DFT results

Calculations on intact adsorbed MgCp2 on OH- and NH-covered beta-phase Si$_3$N$_4$(0001) (6.0 and 6.0 per nm², respectively) (coverage 0.67 × 10¹⁴ cm⁻²) with r2SCAN on r2SCAN+rVV10 geometries (remark: the surface is metastable, as it has a lower form) yield an adsorbate-induced vacuum level shift relative to the adsorbate-free surface of -0.01 eV.

With r2SCAN on r2SCAN+rVV10 geometries, we obtain for intact adsorbed Hf(OtBu)4 on amorphous Al$_2$O$_3$ with a surface OH density of 7.2 nm⁻² (coverage 0.45 × 10¹⁴ cm⁻²) (remark: one small patch, and a learned potential made the glass; the surface is metastable, as it has a lower form; partly dissociated, with a bond stretched by over 18%; a bond of the surface opens) an adsorbate-induced vacuum level shift relative to the adsorbate-free surface of -0.41 eV.

Calculations on the adsorbed product of the step O-H* + Ti(OiPr)4 → O-Ti(OiPr)3* + iPrOH on germanium (100) surface (2×1) whose dimers each carry one hydrogen atom and one OH group, with all the groups on the same side of the row (coverage 0.78 × 10¹⁴ cm⁻²) with r2SCAN on r2SCAN+rVV10 geometries (remark: the product may have lower forms) yield an adsorbate-induced vacuum level shift relative to the adsorbate-free surface of -0.41 eV.

Calculations on the adsorbed product of the step O-H* + Sn(OMe)4 → O-Sn(OMe)3* + MeOH on hydroxylated wurtzite ZnO(0001) (5.6 bridging OH/nm²) (coverage 0.92 × 10¹⁴ cm⁻²) with r2SCAN on r2SCAN+rVV10 geometries (remark: the slab has an unscreened polarization field; the product may have lower forms) yield an adsorbate-induced vacuum level shift relative to the adsorbate-free surface of 1.05 eV.

Calculations on the adsorbed product of the step O-VO(OiPr)2* → O-VHO(OiPr)* + Me2C=O (earlier: VO(OiPr)3 binds at O-H and loses OiPr as iPrOH) on silanol-terminated SiO$_2$ (α-cristobalite, (101) face) with 4.9 single ≡Si–OH sites per nm² (coverage 0.61 × 10¹⁴ cm⁻²) with r2SCAN on r2SCAN+rVV10 geometries (remark: the product may have lower forms) yield an adsorbate-induced vacuum level shift relative to the adsorbate-free surface of -0.16 eV.

Calculations on intact adsorbed NF3 on am-HfO$_2$ with a surface F concentration of 6.7 at./nm² (coverage 0.84 × 10¹⁴ cm⁻²) with r2SCAN on r2SCAN+rVV10 geometries (remark: one small patch, and a learned potential made the glass; the surface is metastable, as it has a lower form; at best metastable, as a reacted form is lower) yield an adsorbate-induced vacuum level shift relative to the adsorbate-free surface of -0.15 eV.